r2SCAN meta-GGA gives the Zr 3d core level of ZrGe (Pnma) (reference: zirconium, in space group 194) an E$_{B}$ referred to the Fermi level of 179.36 eV, a XPS chemical shift of 0.56 eV, an initial-state CLS of 0.40 eV and a final-state relaxation component of ΔBE of 0.16 eV.

HSE06 hybrid DFT predicts that conduction-band electrons in zircon-type TbAsO$_{4}$ has a Seebeck coefficient (1e+18 cm⁻³ doping, 900 K) of -534 μV K⁻¹, a Seebeck coefficient (1e+19 cm⁻³ doping, 900 K) of -338 μV K⁻¹ and a Seebeck coefficient (1e+20 cm⁻³ doping, 900 K) of -157 μV K⁻¹.

r²SCAN+rVV10 gives GaGeSe (R-3m) (T = 600 K) a 50% thermal conductivity accumulation frequency of 55 cm^-1 and a 90% thermal conductivity accumulation frequency of 106 cm^-1.

r2SCAN meta-GGA predicts that YBiTe$_{3}$ (R3m) has a refractive index n$_{⊥}$ for polarisation normal to c of 3.799 and a refractive index for light polarized along the c axis of 3.280.